{"compound": "tetragonal RuCaN", "space_group": "No. 131", "method": "SCAN+rVV10", "density of electronic states g(E) within roughly 0.2 eV on either side of the Fermi level [states/eV per atom]": 0.521}